DFT results

When trigonal Al₃As₂Sb (P3m1) ((101̄0) plane strained biaxially by +1%) is calculated with r2SCAN+rVV10, the hole eff. mass (directional harmonic avg.) is 0.253 mₑ, the total energy per atom referenced to zero strain is 2.117 meV per atom and the average of the two in-plane principal stresses (tension taken as positive) is 1.377 GPa.
We ran PBE+U on HfTi3O8 (P2/m) and found that its hole eff. mass (directional harmonic avg.) is 1.986 mₑ.
When monoclinic CuGaSiO₄ (Cc) (biaxially strained by +1% in the (001) plane, cell otherwise fixed) is calculated with DFT (PBE), the hole eff. mass (directional harmonic avg.) is 3.112 mₑ, the total energy per atom referenced to zero strain is 1.440 meV per atom and the average of the two in-plane principal stresses (tension taken as positive) is 1.921 GPa.
We ran PBE+D3 on anti-Ruddlesden–Popper Ca4As2O (I4/mmm) (+1% uniaxial strain along [001]) and found that its hole eff. mass (directional harmonic avg.) is 0.336 mₑ.
We ran DFT-LDA on hexagonal Zr₂N₂S (P6₃/mmc) and found that its hole eff. mass (directional harmonic avg.) is 0.449 mₑ.
We ran DFT (PBE) on RbLuTi2O6 (Amm2) and found that its hole eff. mass (directional harmonic avg.) is 1.596 mₑ.
When orthorhombic zirconium silicate (ZrSiO₄) (Ima2) (pressurized to 3 GPa) is calculated with DFT (PBEsol) (remark: doubtful), the hole eff. mass (directional harmonic avg.) is 2.463 mₑ.
When rhombohedral PbSnI₄ (R3̄m) is calculated with rev-vdW-DF2, the hole eff. mass (directional harmonic avg.) is 0.848 mₑ.
When hexagonal LiBiO₂ (P6̄m2) is calculated with PBE+rVV10L, the hole eff. mass (directional harmonic avg.) is 0.240 mₑ.
When monoclinic CuInW₂O₈ (P2) (under uniaxial strain of -2% in the [001] direction) is calculated with DFT (PBEsol) (remark: doubtful), the hole eff. mass (directional harmonic avg.) is 3.070 mₑ and the uniaxial stress (tension positive) is -3.577 GPa.
When monoclinic ordered Sn₀.₅Ge₀.₅F₄ (C2/m) is calculated with r2SCAN+rVV10, the hole eff. mass (directional harmonic avg.) is 3.276 mₑ.
When rhombohedral La₂ScAlO₆ (R3̄) is calculated with DFT (PBE) (remark: doubtful), the hole eff. mass (directional harmonic avg.) is 1.001 mₑ.
When monoclinic AuAlSSe (Cc) (in the AgAlSSe lattice) is calculated with DFT (r2SCAN), the hole eff. mass (directional harmonic avg.) is 0.659 mₑ.
When rhombohedral ordered Ge₁.₅Si₁.₅N₄ (R3) ((101̄0) plane strained biaxially by -1.6%) is calculated with DFT (PBEsol) (remark: doubtful), the hole eff. mass (directional harmonic avg.) is 1.383 mₑ and the total energy per atom referenced to zero strain is 7.635 meV per atom.
When orthorhombic BaSrSnTiO₆ (Pmmm) is calculated with DFT (PBEsol), the hole eff. mass (directional harmonic avg.) is 1.141 mₑ.
When orthorhombic ordered Ga₀.₇₅Al₀.₂₅P₀.₇₅Sb₀.₂₅ (Pmm2) is calculated with DFT-LDA, the hole eff. mass (directional harmonic avg.) is 0.175 mₑ.
When cubic Sr₂InVO₆ (Fm3̄m) (+1.5% [110]/[001] shear strain) is calculated with PW91, the hole eff. mass (directional harmonic avg.) is 1.234 mₑ.
When monoclinic Na₆LiAuS₄ (C2/m) is calculated with revPBE (remark: doubtful), the hole eff. mass (directional harmonic avg.) is 1.846 mₑ.
When SnSiO4 (P21) (+3.6% shear strain between [100] and [010]) is calculated with RPBE (remark: doubtful), the hole eff. mass (directional harmonic avg.) is 4.535 mₑ.
We ran PBE+D3(BJ) on tetragonal Ag₂PbSnSe₄ (I4̄) and found that its hole eff. mass (directional harmonic avg.) is 0.707 mₑ.
We ran DFT (PBE) on InScN2 (C2/m) (remark: doubtful) and found that its hole eff. mass (directional harmonic avg.) is 0.375 mₑ.
When KInP2S7 (C2) is calculated with DFT (PBEsol) (remark: doubtful), the hole eff. mass (directional harmonic avg.) is 1.103 mₑ.
When AgHgBiS3 (Cc) is calculated with DFT (r2SCAN), the hole eff. mass (directional harmonic avg.) is 0.808 mₑ.
When orthorhombic ordered Sn₀.₂₅Ge₀.₁₂₅Si₀.₆₂₅ (Cmm2) is calculated with DFT (PBEsol) (remark: doubtful: the gap is so narrow that the bands may be inverted), the hole eff. mass (directional harmonic avg.) is 0.153 mₑ.